Task: estimate the PBEsol+DMFT result for BaRhO6I (P312).
Answer: largest lasting moment of a d shell in the paramagnet 0.013 μB and largest instantaneous moment of a d shell 1.049 μB